crystal  symmetry  theory  transport spin polarisation [%]
Cs2Cu3ZnF12  No. 166  r²SCAN  -64
Sr8Cu8O17  No. 12  r²SCAN  17
K3Cr2Cl7  No. 139  r²SCAN+U+rVV10  100
SrNb2F11  No. 72  r²SCAN  100
RbNp2Cl8  No. 2  r²SCAN+U  100
PbEu2S3  No. 164  r²SCAN+rVV10  100
PuICl  No. 156  r²SCAN+rVV10  100
Fr4CuSb2Cl12  No. 12  r²SCAN+rVV10  -7
Tl2Co3ScF12  No. 12  r²SCAN+U  -43
Ag2MnV2Se6  No. 12  r²SCAN  100
PuVCl6  C2/m  r²SCAN+U+rVV10  100
Rb2U2VSe6  No. 12  r²SCAN+rVV10  100
UNp2F11  Ibam  r²SCAN+U  100
KPu2SnCl8  No. 10  r²SCAN+U  100
BaFeAsO  No. 129  r²SCAN  -7
K2Pu2Cl7  No. 65  r²SCAN+U  100
Rb2U2SnSe6  No. 12  r²SCAN+rVV10  100
CsUSe2  No. 166  r²SCAN+rVV10  100
K4Ce3VO8  No. 166  r²SCAN+U  100
CaPa2F11  No. 72  r²SCAN  100
KLiUSe3  Cmcm  r²SCAN+rVV10  100
UV2Se6  No. 12  r²SCAN+rVV10  100
Ag3InF7  No. 8  r²SCAN  -100
KHgPd2F8  P-1  r²SCAN  -100
Rb2NiI5  I4mm  r²SCAN+U+rVV10  99
PbNb2F11  No. 72  r²SCAN  100
Cs2PaU3O12  No. 166  r²SCAN  100
Rb2Cu3ZnF12  No. 166  r²SCAN  -61
Rb3LaF7  No. 8  r²SCAN  -100
americium(III) oxychloride  No. 129  r²SCAN  100
trivanadium heptaoxide  No. 139  r²SCAN+U  100
NaAg2CuCl5  No. 36  r²SCAN+U+rVV10  -97